Calculations on the (101̄0) surface of hafnium indium carbide MAX phase (8.6 Å film) with DFT-PBE yield a mean distance to the nearest neighbour of 2.446 Å, a distance between the film's outermost nuclei of 7.981 Å and a shortest distance between two atoms of 2.194 Å.
Calculations on the (010) surface of ordered NiGe₀.₅Si₀.₅ (Pmc2₁) (11.5 Å film) with DFT-PBE yield a mean distance to the nearest neighbour of 2.305 Å, a distance between the film's outermost nuclei of 9.990 Å and a shortest distance between two atoms of 2.232 Å.
Calculations on the (11-20) surface of In2NP (P3m1) (7.8 Å film) with DFT-PBE yield a mean distance to the nearest neighbour of 2.231 Å, a distance between the film's outermost nuclei of 6.953 Å and a shortest distance between two atoms of 2.086 Å.
With DFT-PBE, we obtain for the (10-10) surface of 6H-ZnS (P63mc) (11.1 Å film) a mean distance to the nearest neighbour of 2.267 Å, a distance between the film's outermost nuclei of 10.50 Å and a shortest distance between two atoms of 2.103 Å.